Within HSE06, Li at the Ga position in α-gallium mononitride (charge -1, spin 1/2, about C3v symmetry, nucleus: Ga with 4 N at 1.95 to 1.96 Å, 2.97 Å from the atom with the most spin) (remark: the isotropic part lacks core polarization) is found to have a ⁶⁹Ga principal hyperfine coupling constant (smallest in magnitude) of -4.14 MHz, an intermediate-magnitude principal value of the ⁶⁹Ga hyperfine tensor of -5.12 MHz and a principal value of A(⁶⁹Ga) with the greatest magnitude of -5.12 MHz.